{"formula": "NbN", "sg": "P6̄m2", "case": "La_Nb defect", "xc": "PBEsol on r2SCAN geometries", "remark": "not checked against measurements", "dissolution energy of La with elemental bulk La and Nb as reference states [eV]": 3.87}